{"compound": "Ta24Os5Au3", "space_group": "Im-3", "method": "r²SCAN", "surface energy for the energetically favored orientation and termination [J m⁻²]": 2.38, "work function Φ for the most stable facet and termination [eV]": 4.49}